Calculated properties

YNbO4 [P21], neutral Nb vacancy, 24-atom cell by DFT-r2SCAN -> average displacement of first-nearest-neighbor atoms away from the defect site 0.466 Å, largest displacement of a host atom 1.614 Å
Al2NiCo [Pmc2_1, no. 26] by EAM (force field) (remark: doubtful: it relaxed to a cell whose proportions differ from the given one's by over 8%) -> softest optical mode frequency at q = 0 (negative if unstable) -69.54 cm-1